DFT results

[GGA-PBE] RuSi₂ in Fm-3m, on the lattice of CoSi2: mean distance to the nearest neighbour = 2.320 Å, mean distance from the Ru site to its 8 nearest neighbours = 2.320 Å
[GGA-PBEsol] LaLuAl₂O₆ in P4/nbm, on the lattice of LaBiAl2O6: mean distance to the nearest neighbour = 1.997 Å, mean distance from the Lu site to its 12 nearest neighbours = 2.639 Å
[GGA-PBE] Sn2SeTe in R-3m, on the lattice of Pb2SeTe: mean distance to the nearest neighbour = 3.177 Å, mean distance from the Sn site to its 6 nearest neighbours = 3.196 Å
[GGA-PBEsol] CdZnSSe in Cm, on the lattice of CdMnSSe: mean distance to the nearest neighbour = 2.418 Å, mean distance from the Zn site to its 4 nearest neighbours = 2.449 Å